First-principles data

- W (Im-3m): PBE mean Fermi velocity 7.877 10⁵ m/s
- Heusler Co2MnSb: PBEsol mean Fermi velocity 3.395 10⁵ m/s, shear modulus (Hill average) 75.55 GPa, Young's modulus (Hill average) 198.8 GPa, elastic constant C11 237.4 GPa, elastic constant C12 151.5 GPa, elastic constant C44 110.2 GPa
- AuCu3-type In3Y (Pm-3m, cubic): r2SCAN (remark: doubtful) mean Fermi velocity 6.804 10⁵ m/s
- AgIn (P3m1), -0.8% uniaxial strain along [0001]: SCAN mean Fermi velocity 9.895 10⁵ m/s, energy relative to the unstrained cell 0.347 meV/atom, uniaxial stress, positive in tension -0.537 GPa